DFT results

r2SCAN gives As substituting for Si at the Σ5 (001) twist grain boundary in diamond-cubic Si (substituting for Si on the boundary plane, charge +1, one solute atom per 1.48 nm²) (remark: not checked against measurements; no finite-size charge correction) a segregation energy from a substitutional site in bulk Si (negative if bound) of -0.17 eV.